{"formula": "trigonal AlO6PtRh", "sg": "P-31c, trigonal", "xc": "r2SCAN", "calculated whole band gap of the insulating spin [eV]": 1.48}
{"formula": "triclinic C2O6PtYb", "sg": "P-1, triclinic", "xc": "r2SCAN", "calculated whole band gap of the insulating spin [eV]": 0.91}
{"formula": "rhombohedral BiO12Tm6", "sg": "R-3, rhombohedral", "xc": "r2SCAN", "remark": "4f levels left out", "calculated whole band gap of the insulating spin [eV]": 2.90}
{"formula": "rhombohedral CeK4S8U3", "sg": "R-3m, rhombohedral", "xc": "r2SCAN+rVV10", "calculated whole band gap of the insulating spin [eV]": 3.26}
{"formula": "MnRhTiO6", "sg": "P-31c", "xc": "r2SCAN+U", "calculated whole band gap of the insulating spin [eV]": 1.73}
{"formula": "monoclinic Li2Se6UV2", "sg": "C2/m, monoclinic", "xc": "r2SCAN", "calculated whole band gap of the insulating spin [eV]": 2.07}
{"formula": "trigonal AmCe2O6", "sg": "P-3m1, trigonal", "xc": "r2SCAN", "calculated whole band gap of the insulating spin [eV]": 2.40}
{"formula": "rhombohedral BiPu3Rb3S8", "sg": "R-3m, rhombohedral", "xc": "r2SCAN+rVV10", "calculated whole band gap of the insulating spin [eV]": 2.72}
{"formula": "monoclinic BaFeO8P2", "sg": "C2/m, monoclinic", "xc": "r2SCAN+U", "calculated whole band gap of the insulating spin [eV]": 2.49}
{"formula": "rhombohedral Ba4NbO12Pd3", "sg": "R-3m, rhombohedral", "xc": "r2SCAN", "calculated whole band gap of the insulating spin [eV]": 1.76}
{"formula": "monoclinic Sr2PtCmO6", "sg": "P21/c, monoclinic", "xc": "r2SCAN", "calculated whole band gap of the insulating spin [eV]": 2.82}
{"formula": "Ag3Mn3TiS8", "sg": "R-3m", "xc": "r2SCAN", "calculated whole band gap of the insulating spin [eV]": 1.07}